DFT results

HfLi$_{2}$BaSe$_{3}$S (Cm); BEEF-vdW; E$_{f}$ -1.5 eV/atom
Al$_{2}$GaN$_{2}$As (P2$_{1}$); AM05 (remark: doubtful: it includes the strain energy of another functional's geometry); E$_{f}$ -0.8 eV/atom
AlTl$_{4}$Ir$_{4}$B (C2/m); BEEF-vdW; E$_{f}$ 0.1 eV/atom
Ca$_{5}$SrS$_{2}$Se$_{4}$ (C2/m); rev-vdW-DF2 (remark: doubtful: it includes the strain energy of another functional's geometry); E$_{f}$ -2.2 eV/atom
RuNi3Si8 (Pm-3m); MACE-MPA-0 (machine-learned potential); E$_{f}$ -0.4 eV/atom
Mg3Zn2Se5 (R-3m); HSE06; E$_{f}$ -1.0 eV/atom
ZnRb$_{2}$I$_{3}$Cl (Immm); SevenNet-l3i5 (machine-learned potential); E$_{f}$ -1.3 eV/atom
Zn$_{4}$CdS$_{2}$Te$_{3}$ (Cm); PET-OMAD-S+D3(BJ) (machine-learned potential); E$_{f}$ -0.5 eV/atom
MgSn2Se3 (P-3m1); MACE-MPA-0 (machine-learned potential); E$_{f}$ -0.7 eV/atom
AlGa$_{6}$N$_{7}$ (I$\bar{4}$m2); r2SCAN; E$_{f}$ -0.8 eV/atom
Ta5W3N8 (C2/m); PBEsol; E$_{f}$ -0.9 eV/atom
Al$_{5}$Rh (P$\bar{6}$2m); MACE-MPA-0 (machine-learned potential); E$_{f}$ -0.3 eV/atom
NiSe$_{6}$Br$_{2}$ (P$\bar{1}$); r2SCAN (remark: doubtful: it includes the strain energy of another functional's geometry); E$_{f}$ -0.2 eV/atom
TiTaV2Ge2 (P4mm); PBEsol; E$_{f}$ -0.5 eV/atom
K2Na2SeTe (P4mm); PET-OMAD-S (machine-learned potential); E$_{f}$ -1.0 eV/atom
6R-PbI2 (R-3m); RPA@r2SCAN; E$_{f}$ -0.9 eV/atom; vs lab value: PbI2 (trigonal, P-3m1): formation enthalpy -0.6063 eV/atom (298 K)